Relaxed structures from a DFT study of interstitial O near the interface of orthorhombic Hf0.5Zr0.5O2(100) on amorphous SiO2

They can include metastable forms and reference structures, such as a clean host or a free molecule. Learned potentials proposed many of the starting structures, and made any amorphous part.

A periodic cell (Hf25O175Si37Zr25, charge +1, net moment 1 μB), relaxed in r2SCAN:
262
Lattice="11.3069 0 0 0.0483 11.343 0 0 0 25.8547" pbc="T T T"
O 9.684 8 0.002
O 11.187 10.282 0.029
O 6.729 1.075 0.161
O 2.875 6.012 0.162
O 4.946 7.654 0.22
O 9.304 1.89 0.289
O 0.338 6.784 0.317
O 7.262 8.844 0.252
O 4.869 4.111 0.406
O 2.446 10.921 0.371
Zr 2.428 1.848 0.944
Zr 9.113 4.128 0.938
Hf 1.091 4.975 0.925
Hf 3.554 9.292 1.034
Zr 11.294 8.616 1.181
Zr 4.647 5.842 1.285
Zr 6.831 10.698 1.268
Hf 10.47 0.617 1.431
Hf 5.915 2.781 1.36
Hf 8.232 7.406 1.395
O 8.799 10.742 1.744
O 4.255 1.598 1.784
O 10.919 3.695 1.824
O 6.598 6.198 1.852
O 1.863 8.454 1.878
O 7.694 3.33 2.432
O 2.034 3.422 2.441
O 5.326 10.1 2.415
O 0.941 1.099 2.464
O 8.901 5.617 2.581
O 9.914 7.938 2.557
O 6.492 1.031 2.747
O 3.222 5.598 2.668
O 4.167 7.931 2.653
O 11.045 10.243 2.686
O 0.709 6.135 2.936
O 5.295 4.031 3.011
O 7.486 8.677 2.974
O 3.016 10.738 3.047
O 9.792 1.623 3.112
Zr 4.603 0.52 3.619
Zr 0.267 2.863 3.608
Zr 7.063 5.126 3.643
Zr 2.427 7.34 3.608
Zr 9.271 9.711 3.713
Hf 7.955 1.826 4.015
Hf 3.432 4.089 4.015
Hf 10.312 6.313 4.003
Hf 5.649 8.605 3.961
Hf 1.261 10.896 3.983
O 3.499 1.996 4.472
O 10.338 4.252 4.516
O 5.823 6.544 4.468
O 1.246 8.805 4.502
O 8.091 11.11 4.538
O 0.515 1.296 5.046
O 7.302 3.569 5.066
O 2.756 5.826 5.125
O 9.573 8.105 5.058
O 5.069 10.354 5.058
O 1.682 3.566 5.236
O 8.472 5.844 5.219
O 6.179 1.312 5.339
O 3.942 8.099 5.266
O 10.71 10.396 5.273
O 4.689 4.263 5.72
O 0.184 6.534 5.719
O 6.958 8.825 5.693
O 2.474 11.091 5.737
O 9.172 2.028 5.758
Zr 2.316 1.814 6.288
Zr 9.117 4.099 6.289
Zr 4.582 6.359 6.273
Zr 0.079 8.645 6.261
Zr 6.857 10.909 6.29
Hf 10.378 0.65 6.606
Hf 1.367 5.145 6.647
Hf 8.131 7.438 6.583
Hf 3.665 9.694 6.624
Hf 5.871 2.899 6.659
O 6.441 6.242 7.109
O 1.93 8.591 7.145
O 4.146 1.759 7.22
O 10.954 3.985 7.175
O 8.681 10.855 7.193
O 0.839 1.139 7.624
O 7.635 3.455 7.728
O 3.15 5.663 7.692
O 9.889 7.985 7.653
O 5.425 10.252 7.726
O 8.801 5.711 7.85
O 11.044 10.225 7.828
O 4.284 7.994 7.87
O 6.54 1.172 7.979
O 1.99 3.406 7.951
O 0.758 6.304 8.329
O 9.774 1.766 8.404
O 5.254 3.978 8.427
O 7.518 8.572 8.352
O 3.089 10.836 8.389
Zr 6.953 5.253 8.908
Zr 2.501 7.439 8.863
Zr 9.22 9.76 8.879
Zr 4.757 0.67 8.971
Zr 0.167 2.911 8.961
Hf 1.227 10.859 9.125
Hf 10.224 6.47 9.186
Hf 7.945 1.963 9.339
Hf 3.433 4.065 9.333
Hf 5.71 8.722 9.305
O 5.695 6.647 9.682
O 1.247 8.794 9.699
O 10.379 4.443 9.845
O 3.542 1.988 10.01
O 8.292 11.309 10.034
O 0.582 1.222 10.154
O 2.736 5.838 10.249
O 9.617 8.193 10.262
O 10.723 10.396 10.345
O 7.321 3.728 10.414
O 8.43 6.013 10.403
O 5.087 10.499 10.413
O 6.21 1.49 10.611
O 1.611 3.542 10.632
O 3.877 8.238 10.555
O 9.272 2.268 11.037
O 4.669 4.325 11.045
O 0.099 6.643 11.021
O 6.971 8.951 10.964
O 2.264 10.889 11.055
Zr 0.114 8.745 11.444
Zr 2.177 1.585 11.519
Zr 9.056 4.311 11.49
Zr 4.467 6.418 11.458
Hf 10.066 0.48 11.635
Zr 6.766 11.007 11.692
Hf 1.22 5.258 11.836
Hf 8.233 7.575 11.857
Hf 5.916 3.083 12.093
Hf 3.54 9.667 12.121
O 6.401 6.345 12.155
O 1.944 8.405 12.374
O 10.87 4.001 12.524
O 8.602 10.42 12.496
O 0.28 1.494 12.645
O 2.981 5.84 12.807
O 8.415 0.498 12.866
O 9.923 8.182 12.876
O 3.435 0.829 12.961
O 8.792 5.814 12.997
O 11.041 10.347 12.952
O 6.013 1.301 13.104
O 7.486 3.791 13.225
O 4.649 7.736 13.179
O 5.242 10.373 13.178
O 1.896 3.27 13.274
Si 0.276 2.89 13.442
O 4.501 3.388 13.54
Si 6.119 7.195 13.588
O 7.318 8.227 13.575
Si 4.79 0.505 13.811
O 0.792 5.865 13.764
Si 10.322 9.305 14.007
O 2.586 9.787 13.978
Si 7.84 5.135 14.155
Si 2.273 6.119 14.311
Si 3.159 3.502 14.39
O 6.486 5.963 14.619
O 0.273 8.681 14.808
O 11.033 2.719 14.898
Si 1.838 8.887 15.123
O 9.215 9.636 15.135
O 2.902 4.891 15.159
O 2.545 7.438 15.178
O 4.745 0.674 15.428
O 2.848 2.342 15.476
O 8.733 4.975 15.483
O 0.365 0.314 15.963
Si 11.051 1.778 16.216
Si 4.088 1.842 16.389
O 9.531 7.361 16.427
O 5.037 3.167 16.529
O 9.501 1.571 16.614
Si 9.249 8.953 16.629
O 1.851 9.604 16.583
Si 9.427 5.777 16.725
O 10.822 5.022 17.064
Si 0.601 10.506 17.113
O 0.537 2.626 17.338
O 7.482 3.09 17.297
O 7.838 9.167 17.442
O 10.525 9.665 17.364
Si 6.027 3.601 17.744
O 3.66 1.405 17.888
Si 8.676 2.184 17.861
Si 11.08 3.816 18.136
O 6.089 5.177 18.141
O 8.628 5.584 18.097
O 0.96 11.288 18.483
O 8.032 0.969 18.695
O 9.715 3.113 18.702
Si 7.11 8.929 18.907
O 5.552 2.763 19.039
Si 7.336 5.821 19.002
O 5.493 9.078 19.182
O 7.33 7.391 19.305
Si 4.253 1.856 19.353
O 0.667 4.326 19.35
O 1.288 6.905 19.687
O 7.831 9.967 19.917
Si 0.348 10.949 19.947
Si 8.472 0.081 19.97
O 10.105 11.299 19.976
O 4.722 0.538 20.134
O 0.542 9.368 20.09
O 3.292 2.662 20.398
O 7.473 5.057 20.411
Si 1.169 5.441 20.374
O 3.094 8.746 20.39
Si 1.562 8.24 20.572
Si 4.702 8.8 20.598
O 2.637 5.104 20.927
O 1.005 0.436 21.123
O 5.088 4.358 21.202
O 8.051 0.879 21.286
O 5.193 7.442 21.34
Si 3.575 3.911 21.43
Si 4.705 0.163 21.715
Si 6.593 4.612 21.689
O 0.184 5.532 21.662
O 5.079 9.935 21.697
O 1.11 7.938 22.105
O 7.238 3.254 22.256
O 3.279 0.423 22.371
Si 7.267 1.658 22.427
Si 1.704 0.653 22.549
O 5.775 1.05 22.536
O 6.509 5.768 22.827
Si 0.464 6.626 22.829
Si 5.472 7.016 22.882
O 3.386 3.677 23.03
O 1.405 2.133 23.14
O 4.096 6.672 23.649
O 10.411 6.791 23.68
O 6.177 8.215 23.741
O 1.235 10.928 23.667
O 8.103 1.401 23.794
O 1.614 6.194 23.866
Si 2.514 2.852 24.121
Si 2.831 6.937 24.655
O 3.313 1.735 24.962
O 2.661 8.469 25.153
Si 5.886 8.678 25.242
Si 7.928 1.91 25.287
Si 10.191 6.455 25.264
Si 1.141 11.109 25.253
O 1.873 3.588 25.477
O 10.684 4.802 25.512
O 7.435 3.413 25.645
O 5.211 10.105 25.628
O 0.596 1.234 25.785
O 8.642 5.91 25.813

A periodic cell (Hf25O175Si37Zr25, charge +1, net moment 1 μB), relaxed in r2SCAN:
262
Lattice="11.3069 0 0 0.0483 11.343 0 0 0 25.8547" pbc="T T T"
O 11.182 10.278 0.023
O 6.722 1.073 0.149
O 2.862 6.01 0.164
O 4.93 7.655 0.22
O 7.251 8.839 0.249
O 9.298 1.889 0.287
O 0.326 6.779 0.315
O 4.865 4.114 0.395
O 2.44 10.922 0.365
Zr 2.42 1.844 0.936
Zr 9.105 4.125 0.932
Hf 1.08 4.969 0.918
Hf 3.546 9.295 1.039
Zr 11.288 8.611 1.174
Hf 5.908 2.781 1.347
Zr 4.638 5.841 1.283
Zr 6.826 10.698 1.257
Hf 10.463 0.612 1.422
Hf 8.225 7.404 1.391
O 8.793 10.737 1.734
O 4.249 1.597 1.772
O 10.91 3.694 1.817
O 6.589 6.201 1.849
O 1.853 8.453 1.879
O 0.934 1.095 2.449
O 7.685 3.328 2.42
O 2.025 3.42 2.432
O 5.321 10.095 2.404
O 8.892 5.616 2.581
O 9.909 7.933 2.552
O 6.487 1.028 2.733
O 3.214 5.598 2.666
O 4.157 7.929 2.654
O 11.035 10.239 2.683
O 0.702 6.131 2.935
O 5.286 4.032 3
O 7.482 8.674 2.97
O 3.011 10.733 3.03
O 9.784 1.622 3.101
Zr 4.598 0.519 3.608
Zr 0.26 2.859 3.6
Zr 7.056 5.123 3.638
Zr 2.416 7.337 3.608
Zr 9.265 9.703 3.709
Hf 7.948 1.824 4.001
Hf 3.421 4.089 4.007
Hf 10.306 6.31 4.003
Hf 5.643 8.599 3.952
Hf 1.257 10.889 3.972
O 3.494 1.996 4.458
O 10.333 4.248 4.511
O 5.82 6.541 4.469
O 1.24 8.802 4.504
O 8.089 11.108 4.528
O 0.506 1.289 5.02
O 7.293 3.564 5.049
O 5.062 10.346 5.041
O 2.751 5.825 5.125
O 9.567 8.1 5.055
O 1.674 3.566 5.233
O 8.47 5.837 5.226
O 6.167 1.305 5.316
O 3.937 8.095 5.264
O 10.707 10.389 5.278
O 9.168 2.03 5.749
O 4.678 4.268 5.711
O 0.181 6.533 5.72
O 6.956 8.818 5.684
O 2.473 11.09 5.719
Zr 2.304 1.811 6.278
Zr 9.119 4.094 6.285
Zr 4.58 6.36 6.274
Zr 0.068 8.639 6.268
Zr 6.848 10.897 6.27
Hf 10.369 0.647 6.593
Hf 5.85 2.896 6.629
Hf 1.369 5.147 6.649
Hf 8.125 7.432 6.589
Hf 3.651 9.691 6.611
O 6.438 6.235 7.119
O 1.918 8.593 7.149
O 4.13 1.76 7.205
O 10.954 3.999 7.175
O 8.669 10.871 7.186
O 0.818 1.144 7.583
O 7.617 3.442 7.695
O 3.151 5.668 7.694
O 9.883 7.974 7.653
O 5.408 10.245 7.702
O 6.507 1.16 7.932
O 8.792 5.698 7.872
O 4.273 7.99 7.866
O 11.02 10.233 7.854
O 1.997 3.412 7.955
O 0.755 6.301 8.34
O 7.515 8.581 8.335
O 9.769 1.796 8.404
O 5.264 3.967 8.423
O 3.067 10.847 8.372
Zr 6.955 5.233 8.921
Zr 2.494 7.44 8.87
Zr 9.203 9.773 8.89
Zr 4.735 0.658 8.964
Zr 0.182 2.931 8.963
Hf 1.22 10.872 9.129
Hf 7.896 1.924 9.239
Hf 10.221 6.464 9.202
Hf 3.447 4.062 9.342
Hf 5.698 8.723 9.281
O 5.709 6.647 9.679
O 1.225 8.804 9.699
O 10.389 4.459 9.887
O 3.574 2.004 10.011
O 8.217 11.285 9.965
O 0.728 1.271 10.073
O 2.757 5.837 10.253
O 9.631 8.207 10.262
O 7.41 3.666 10.404
O 8.421 6.014 10.436
O 5.041 10.468 10.374
O 10.701 10.464 10.423
O 3.864 8.225 10.543
O 6.196 1.469 10.585
O 1.646 3.565 10.647
O 9.467 2.175 10.814
O 6.987 8.966 10.925
O 4.741 4.339 11.039
O 0.118 6.662 11.033
O 2.246 10.874 11.073
Zr 0.136 8.754 11.448
Zr 2.201 1.583 11.51
Zr 4.489 6.425 11.453
Zr 9.059 4.327 11.563
Zr 6.776 10.983 11.657
Hf 1.243 5.269 11.836
Hf 8.236 7.612 11.847
Hf 9.99 0.362 11.866
Hf 5.954 3.055 12.098
Hf 3.55 9.665 12.127
O 8.81 2.203 12.157
O 6.412 6.435 12.174
O 1.943 8.401 12.392
O 10.9 4.003 12.514
O 0.295 1.474 12.632
O 8.483 10.84 12.61
O 3.02 5.83 12.81
O 3.51 0.818 12.925
O 9.923 8.19 12.878
O 8.791 5.85 13.031
O 11.036 10.316 13.039
O 6.141 1.259 13.116
O 4.629 7.81 13.146
O 5.258 10.362 13.164
O 1.903 3.246 13.279
O 7.331 3.943 13.287
Si 0.282 2.871 13.43
O 4.502 3.312 13.517
O 7.318 8.35 13.531
Si 6.112 7.326 13.577
Si 4.862 0.502 13.792
O 0.83 5.848 13.774
O 2.57 9.782 13.988
Si 10.336 9.233 14.064
Si 7.777 5.247 14.192
Si 2.314 6.096 14.316
Si 3.173 3.463 14.383
O 6.472 6.146 14.661
O 0.29 8.604 14.843
O 11.028 2.688 14.882
Si 1.857 8.856 15.136
O 2.945 4.859 15.15
O 2.591 7.417 15.183
O 9.224 9.588 15.172
O 4.795 0.678 15.41
O 2.867 2.312 15.479
O 8.658 5.025 15.52
O 0.375 0.29 15.963
Si 11.057 1.754 16.207
Si 4.12 1.826 16.381
O 5.052 3.163 16.532
O 9.546 7.349 16.494
O 9.506 1.542 16.604
O 1.862 9.582 16.592
Si 9.259 8.938 16.678
Si 9.413 5.763 16.762
O 10.8 4.974 17.045
Si 0.619 10.492 17.123
O 0.542 2.604 17.328
O 7.497 3.071 17.295
O 10.54 9.659 17.389
O 7.846 9.163 17.479
Si 6.045 3.589 17.747
O 3.696 1.377 17.879
Si 8.679 2.148 17.854
Si 11.074 3.784 18.13
O 6.114 5.163 18.152
O 8.657 5.561 18.158
O 0.977 11.279 18.488
O 8.027 0.932 18.679
O 9.721 3.065 18.703
Si 7.108 8.917 18.937
O 5.57 2.749 19.042
Si 7.346 5.806 19.034
O 5.489 9.062 19.195
Si 4.271 1.839 19.349
O 0.653 4.31 19.342
O 7.333 7.378 19.327
O 1.262 6.889 19.68
Si 0.347 10.939 19.946
Si 8.469 0.07 19.972
O 7.821 9.958 19.952
O 10.103 11.286 19.966
O 4.739 0.527 20.14
O 0.536 9.359 20.091
O 3.298 2.648 20.379
O 7.472 5.048 20.445
Si 1.153 5.424 20.368
O 3.082 8.715 20.378
Si 1.548 8.221 20.566
Si 4.688 8.779 20.602
O 2.627 5.089 20.908
O 0.997 0.429 21.123
O 5.079 4.354 21.196
O 8.058 0.896 21.274
O 5.185 7.423 21.344
Si 3.567 3.899 21.415
Si 4.702 0.147 21.719
Si 6.576 4.6 21.71
O 0.178 5.511 21.663
O 5.045 9.914 21.706
O 1.101 7.92 22.099
O 7.208 3.239 22.28
O 3.275 0.435 22.363
Si 7.266 1.642 22.431
Si 1.699 0.651 22.546
O 5.787 1.008 22.548
O 6.484 5.751 22.849
Si 0.453 6.611 22.827
Si 5.455 7.006 22.89
O 3.374 3.669 23.015
O 1.391 2.129 23.136
O 4.075 6.674 23.651
O 10.398 6.783 23.674
O 6.166 8.207 23.741
O 1.237 10.919 23.661
O 8.114 1.386 23.791
O 1.6 6.186 23.871
Si 2.504 2.849 24.113
Si 2.813 6.937 24.66
O 3.305 1.734 24.953
O 2.64 8.469 25.157
Si 5.873 8.675 25.241
Si 1.136 11.105 25.247
Si 7.926 1.906 25.28
Si 10.18 6.451 25.259
O 1.865 3.586 25.468
O 10.674 4.798 25.504
O 7.431 3.41 25.632
O 5.201 10.104 25.622
O 0.588 1.23 25.773
O 8.633 5.907 25.811
O 9.675 7.997 25.85

A periodic cell (Hf25O175Si37Zr25), relaxed in r2SCAN:
262
Lattice="11.3069 0 0 0.0483 11.343 0 0 0 25.8547" pbc="T T T"
O 11.17 10.267 0.023
O 6.716 1.067 0.149
O 2.865 6.005 0.139
O 4.934 7.65 0.21
O 7.252 8.839 0.241
O 9.293 1.879 0.273
O 0.334 6.778 0.299
O 4.867 4.114 0.384
O 2.428 10.914 0.36
Zr 2.405 1.834 0.947
Zr 9.103 4.117 0.932
Hf 1.086 4.974 0.938
Hf 3.543 9.294 1.04
Zr 11.28 8.601 1.177
Hf 5.896 2.776 1.344
Zr 4.631 5.838 1.28
Zr 6.818 10.692 1.26
Hf 10.449 0.606 1.425
Hf 8.216 7.394 1.384
O 8.784 10.735 1.728
O 4.24 1.592 1.764
O 10.907 3.683 1.812
O 6.584 6.193 1.839
O 1.85 8.442 1.861
O 7.674 3.315 2.413
O 2.014 3.401 2.432
O 5.298 10.077 2.381
O 0.92 1.084 2.451
O 9.896 7.922 2.544
O 3.18 5.579 2.636
O 8.885 5.604 2.568
O 4.148 7.907 2.637
O 6.471 1.014 2.735
O 11.022 10.231 2.677
O 0.684 6.124 2.917
O 5.273 4.031 2.986
O 7.47 8.674 2.951
O 2.991 10.724 3.018
O 9.771 1.615 3.096
Zr 4.582 0.504 3.607
Zr 0.245 2.847 3.609
Zr 7.053 5.109 3.636
Zr 2.405 7.332 3.605
Zr 9.256 9.693 3.711
Hf 5.635 8.586 3.941
Hf 7.935 1.811 4.011
Hf 3.414 4.074 3.996
Hf 10.294 6.3 4.003
Hf 1.236 10.883 3.974
O 3.484 1.986 4.444
O 5.806 6.523 4.447
O 10.316 4.237 4.499
O 1.228 8.797 4.486
O 8.083 11.095 4.52
O 0.491 1.283 5.03
O 7.282 3.553 5.046
O 9.555 8.089 5.041
O 5.052 10.33 5.002
O 2.743 5.808 5.1
O 1.665 3.556 5.214
O 8.458 5.829 5.212
O 3.921 8.076 5.232
O 6.176 1.286 5.332
O 10.696 10.382 5.273
O 9.153 2.008 5.745
O 4.67 4.24 5.702
O 0.175 6.525 5.701
O 6.95 8.807 5.666
O 2.458 11.09 5.706
Zr 2.295 1.81 6.28
Zr 9.104 4.077 6.292
Zr 4.563 6.33 6.255
Zr 0.044 8.637 6.279
Zr 6.856 10.883 6.283
Hf 10.349 0.625 6.627
Hf 1.358 5.135 6.637
Hf 8.118 7.425 6.583
Hf 3.618 9.682 6.568
Hf 5.841 2.867 6.657
O 10.948 3.995 7.15
O 6.416 6.251 7.097
O 1.9 8.573 7.115
O 4.131 1.712 7.173
O 8.662 10.83 7.204
O 0.828 1.113 7.602
O 9.863 7.962 7.631
O 5.371 10.227 7.609
O 7.606 3.448 7.706
O 3.138 5.641 7.68
O 8.767 5.693 7.834
O 4.237 7.961 7.803
O 1.981 3.387 7.918
O 11.01 10.221 7.854
O 6.522 1.158 8.002
O 0.754 6.284 8.317
O 9.761 1.815 8.374
O 5.233 3.932 8.414
O 7.487 8.578 8.352
O 3.076 10.777 8.391
Zr 0.174 2.886 8.95
Zr 6.93 5.223 8.909
Zr 2.48 7.43 8.87
Zr 4.743 0.62 8.967
Zr 9.162 9.747 8.972
Hf 1.209 10.822 9.142
Hf 10.219 6.415 9.159
Hf 5.613 8.674 9.161
Hf 7.939 1.995 9.342
Hf 3.415 4.044 9.331
O 5.579 6.53 9.623
O 1.219 8.778 9.655
O 10.331 4.378 9.802
O 3.508 1.952 9.941
O 8.343 0.095 9.996
O 0.602 1.199 10.122
O 9.679 8.108 10.211
O 5.378 10.442 10.225
O 2.7 5.832 10.254
O 7.298 3.747 10.431
O 8.422 5.971 10.406
O 10.714 10.368 10.392
O 3.869 8.235 10.499
O 1.599 3.541 10.62
O 6.167 1.564 10.671
O 6.734 8.303 10.893
O 11.328 6.542 11.023
O 7.689 9.395 11.048
O 9.237 2.288 11.084
O 4.583 4.276 11.051
O 2.339 10.863 11.122
Zr 4.441 6.408 11.424
Zr 2.19 1.574 11.506
Zr 9.074 4.289 11.495
Zr 0.146 8.67 11.453
Hf 10.024 0.478 11.65
Zr 6.76 11.22 11.763
Hf 1.248 5.272 11.867
Hf 8.347 7.472 11.898
Hf 5.903 3.188 12.174
O 6.314 6.112 12.231
O 1.853 8.271 12.308
Hf 3.397 9.503 12.306
O 10.887 4.019 12.526
O 0.304 1.516 12.623
O 8.428 0.074 12.671
O 3.005 5.856 12.848
O 9.966 8.179 12.93
O 10.946 10.374 12.942
O 3.452 1.105 13.005
O 8.831 5.798 13.044
O 4.676 7.758 13.14
O 5.18 10.498 13.076
O 6.038 1.404 13.206
O 1.907 3.348 13.285
O 7.533 3.785 13.293
Si 0.306 2.905 13.427
O 7.303 8.178 13.487
O 4.549 3.552 13.642
Si 6.117 7.125 13.559
Si 4.756 0.584 13.818
O 0.786 5.925 13.776
Si 10.366 9.321 14.036
Si 7.871 5.129 14.207
O 2.762 9.92 14.17
Si 2.261 6.189 14.331
Si 3.158 3.589 14.418
O 6.547 6 14.69
O 0.348 8.811 14.845
O 11.061 2.724 14.883
O 9.205 9.599 15.13
O 2.854 4.959 15.21
O 2.565 7.509 15.187
Si 1.924 9.002 15.187
O 4.726 0.706 15.445
O 2.855 2.419 15.501
O 8.769 4.965 15.532
O 0.372 0.31 15.96
Si 11.079 1.785 16.195
Si 4.082 1.877 16.399
O 9.556 7.359 16.467
O 9.524 1.599 16.591
O 5.058 3.18 16.574
Si 9.237 8.948 16.632
O 1.838 9.61 16.708
Si 9.458 5.776 16.766
O 10.858 5.034 17.107
Si 0.569 10.521 17.14
O 0.569 2.631 17.318
O 7.506 3.077 17.348
O 7.814 9.144 17.435
O 10.478 9.698 17.383
Si 6.049 3.586 17.787
O 3.645 1.437 17.901
Si 8.719 2.171 17.864
Si 11.12 3.802 18.142
O 8.66 5.574 18.141
O 6.114 5.16 18.19
O 0.798 0.026 18.495
O 8.118 0.92 18.674
O 9.76 3.091 18.714
Si 7.096 8.911 18.901
Si 7.363 5.811 19.037
O 5.571 2.735 19.077
O 5.479 9.045 19.172
O 7.344 7.384 19.324
Si 4.246 1.855 19.367
O 0.713 4.288 19.365
O 1.29 6.884 19.678
O 7.794 9.958 19.915
Si 8.463 0.055 19.988
O 0.595 9.372 20.023
Si 0.33 10.948 19.969
O 4.685 0.52 20.138
O 10.081 11.217 20.135
O 3.302 2.668 20.422
Si 1.181 5.425 20.379
O 3.103 8.704 20.411
O 7.499 5.059 20.454
Si 1.562 8.225 20.553
Si 4.71 8.777 20.599
O 2.647 5.114 20.953
O 1.021 0.432 21.124
O 5.096 4.372 21.215
O 7.981 0.897 21.253
O 5.22 7.426 21.339
Si 3.585 3.919 21.451
Si 4.69 0.144 21.718
Si 6.598 4.614 21.717
O 0.179 5.521 21.653
O 5.087 9.921 21.689
O 1.057 7.947 22.075
O 7.221 3.25 22.29
O 3.271 0.384 22.393
Si 7.237 1.652 22.432
O 5.745 1.047 22.544
Si 1.701 0.646 22.558
Si 0.445 6.627 22.814
O 6.512 5.764 22.857
Si 5.473 7.013 22.888
O 3.395 3.679 23.048
O 1.413 2.133 23.136
O 4.088 6.676 23.635
O 10.393 6.775 23.669
O 6.173 8.219 23.736
O 1.207 10.923 23.663
O 8.089 1.372 23.784
O 1.61 6.211 23.838
Si 2.514 2.849 24.131
Si 2.822 6.942 24.645
O 3.307 1.726 24.964
O 2.654 8.473 25.139
Si 5.872 8.677 25.238
Si 7.916 1.898 25.276
Si 10.183 6.442 25.257
Si 1.121 11.099 25.251
O 1.865 3.58 25.481
O 10.678 4.795 25.509
O 7.427 3.404 25.623
O 5.198 10.104 25.613
O 0.576 1.225 25.774
O 8.632 5.896 25.801
O 9.673 7.986 25.845
